DFT results

Crystal; System; Functional; Remark; r(Cl-Si) [Å]; Length of the Cl-La bond to the substrate [Å]; Height h above the top non-H atom of the adsorbate-free slab [Å]
bare hexagonal La2O3(0001) surface; "Cl atom (in Cl2HSi; bonded to Si, and to La of the surface; one of 2 alike) of reacted SiHCl3 (split into Cl2HSi (on La and O) and Cl (on La)), surface concentration Γ = 0.83 nm⁻²"; r²SCAN+rVV10; other products may be lower; 2.08; 3.28; 2.7